ωB97X-D3(BJ) gives gaseous NI⁻ (quartet, in loosely held pieces, anion of: nitrogen monoiodide) a N-I internuclear distance of 3.095 Å.